DFT results

According to optB88-vdW//rev-vdW-DF2, cyclo[CH(SiI2)CHCHCHCH] adsorbed on Si-terminated ZrSi2(021) (axes c < a < b) (remark: the same calculation in rev-vdW-DF2 missed its lab check; some starts fell apart, so it may be short-lived) has an E_f (vs. HI(g), SiH₄(g), CH₄(g), H₂(g)) of 2.90 eV. According to HSE06-D3(BJ)//r2SCAN+rVV10 with a ωB97M-V cluster correction, the etch step (*Ge)2(*SiH)GeH + CH3(g) → (*Ge)2(*SiH)Ge• + CH4(g) (CH3• taking H) on Si₀.₅Ge₀.₅(100)-(2×1) with its dimer atoms each bearing one H (1.22 nm² cell) (remark: r2SCAN+rVV10 missed its lab check on barriers; no saddle was found; one random arrangement of the alloy; semilocal DFT tends to lower or remove radicals' barriers) has an overall activation energy with desorption included, taken as the largest climb from any state to a later one of 0.16 eV. According to ωB97X-D3(BJ), gaseous AsH2(NEt2)⁻ (doublet, anion of: (diethylamino)arsine) (remark: the ion is at best metastable) has an As partial atomic charge (Hirshfeld) of -0.27 e, a Hirshfeld charge per terminal H on the central As atom of -0.07 e, a NEt2 ligand charge (Hirshfeld) of -0.60 e, a net Hirshfeld spin population at the As site of 0.56, a Hirshfeld atomic spin population of each lone hydrogen atom on the central arsenic of 0.02 and a Hirshfeld α − β electron population on the N(CH₂CH₃)₂ ligand of 0.40. At the ωB97X-D3(BJ) level, gaseous Te(SiH3) (name: (silyl)tellurium) shows a Te partial atomic charge (Hirshfeld) of -0.03 e, a Hirshfeld group charge q(silyl) of 0.03 e, a net Hirshfeld spin population at the Te site of 0.93 and a Hirshfeld spin on the silyl ligand of 0.07. According to binary-encounter-Bethe (BEB) theory on Hartree-Fock orbitals with an ωB97M-V threshold, gaseous ZnCl(NC4H8) (name: chloro(pyrrolidino)zinc) (remark: not checked against measurements) has a σ_ion (total, electron impact, 70 eV) of 17.6 Å², a σ_ion (total, electron impact, 100 eV) of 17.3 Å², a σ_ion (total, electron impact, 200 eV) of 14.1 Å², a σ_ion (total, electron impact, 500 eV) of 8.56 Å² and a σ_ion (total, electron impact, 1000 eV) of 5.31 Å². According to ωB97M-V//ωB97X-D3(BJ), the reaction GeCl₃(NC₄H₈)(g) + e⁻ → GeCl₃⁺(g) + NC₄H₈(g) + 2e⁻ (ligand: pyrrolidino) (remark: not checked against measurements) has a 0 K thermochemical threshold energy of 11.52 eV. At the PBEsol level, Ti self-diffusion along the (11-21)[1-100] symmetric tilt grain boundary in hcp Ti (remark: the same calculation in r2SCAN missed its lab check; not relaxed in its magnetic state; may depend on the cell's width) shows an Em of the Ti self-interstitial along [11-2-6] of 0.51 eV. According to r2SCAN, the Ti_{Hf} defect in hafnon (hafnium silicate) (in its lowest form at each charge) (remark: not checked against measurements) has a P_min (q = 0), lowest principal value of the elastic dipole tensor Pij (P > 0 for expansion) of -9.6 eV, a second-largest principal component of the elastic dipole tensor for charge state 0 (positive if the defect expands the lattice) of -9.6 eV and a largest principal value of the elastic dipole tensor in charge state 0 (positive for lattice expansion) of -8.0 eV. At the PBEsol on r2SCAN geometries level, carbon replacing arsenic at the intrinsic stacking fault on the (111) plane in aluminum arsenide (F-43m, #216) (charge -1) (remark: not checked against measurements) shows a dopant segregation energy at the site closest to the fault plane, taken from the side of the polar fault with the lower dopant energy, negative values meaning segregation is favored of 0.037 eV and a dopant segregation energy at the most favorable site near the fault, taken from the side of the polar fault with the lower dopant energy, negative values meaning segregation is favored of 0.015 eV. According to ωB97M-V//ωB97X-D3(BJ), Cl⁺ fragment ion production via e⁻ + BCl(NH₃) → B(NH₃) + Cl⁺ + 2e⁻ in the gas phase (remark: not checked against measurements) has a 0 K thermochemical threshold energy of 17.99 eV. At the r2SCAN + Landauer transport level, S substituting for Si at the (011) twin boundary in C54 TiSi2 (3.53 solute atoms per nm², with a the shortest axis and c the longest) (remark: this method missed its lab check on pure metals' clean boundaries; the solute hardly binds there; the solute's site lies off the boundary plane; may not be converged) shows an excess specific resistance relative to the clean boundary of 0.555 fΩ m², an areal resistance of 1.38 fΩ m², a mean probability of electron backscattering at the interface of 45.8 % and a Landauer conductance per unit area of 0.3314 ×10¹⁵ S/m². At the optB88-vdW//r2SCAN+rVV10 level, the reaction N-H* + Ru(EtCp)2 → N-Ru(EtCp)* + EtCpH (Ru(EtCp)2 = bis(ethylcyclopentadienyl)ruthenium) at a full inhibitor layer of butanoic acid (bound by nPrCOOH + NH2* → C4H7O2* + NH3; 4.3 per nm²), less one molecule per cell, on amorphous Si3N4 with 4.3 NH2 and 4.3 NH per nm² (1.16 nm² cell) (remark: not checked against measurements; an unconfirmed saddle; its edge-sharing tetrahedra may be unusually reactive; one patch of a glass that a learned potential made; the slab has a lower form) shows a transition-state level, with the zero of energy at the separated reactants of 2.90 eV, a transition-state energy relative to the adsorbed state of 3.91 eV and a ΔETS, inhibited minus uninhibited surface, each at its best site of 1.60 eV. According to rev-vdW-DF2, O substituting for one Ti atom at a depth of 5.1 Å in Si/Ti-terminated TiSi(210) (axes b < c < a, O relaxes off the site) has a height h of O above the top atoms of the bare surface of -3.96 Å, a displacement Δr of O from its nominal lattice site of 1.73 Å, an O–Si NN distance of 1.82 Å, an O–Ti NN distance of 2.04 Å, an atoms-in-molecules (AIM) charge of oxygen of -1.41 e and a Δr_max (host atoms) of 0.20 Å. At the RPBE level, Al at the (21-31) twin boundary in hcp Ru (1.07 solute atoms per nm²) (remark: the same calculation in r2SCAN missed its lab check) shows a strongest-binding-site segregation energy, relative to the most stable site in bulk Ru (negative if bound) of -0.56 eV. According to RPBE + harmonic transition-state theory on rescaled r2SCAN geometries and vibrations, diffusion of interstitial Cl in titanium nitride (Fm-3m, #225) (at rest Cl takes a site of N and pushes that atom out) (remark: not checked against measurements; the small cell strains the interstitial, raising its energy; the small cell strains the saddle, raising its energy; most of the impurity would be trapped at vacancies, so a measured diffusivity would be lower) has a log₁₀ D (D in m²/s) at 100 °C of -42.3, a log₁₀ D (D in m²/s) at 400 °C of -26.8, a log₁₀ D (D in m²/s) at 800 °C of -19.7, an effective activation energy of diffusivity, −kB d(ln D)/d(1/T), at 400 °C of 2.57 eV and a base-10 logarithm of the Arrhenius prefactor for diffusion in m²/s at 400 °C of -7.6. At the ωB97M-V//PBE0-D3(BJ) level, the gas-phase reaction Mo(OMe)6 + H2O → Mo(OH)(OMe)5 + MeOH (remark: not checked against measurements; the barrier from the reactants' complex may be much higher) shows a HTS − ΣH(separated reactants) at 298 K, one step of 57.3 kJ/mol, a GTS − ΣG(separated reactants) at 298 K and 1 bar, one step of 110 kJ/mol, a GTS − ΣG(separated reactants) at 500 K and 1 bar, one step of 145 kJ/mol and a GTS − ΣG(separated reactants) at 700 K and 1 bar, one step of 179 kJ/mol.